First-principles data

## HfGeSe [P4/nmm, #129]
r2SCAN meta-GGA results
DOS(EF) (with SOC): 0.10 per eV per atom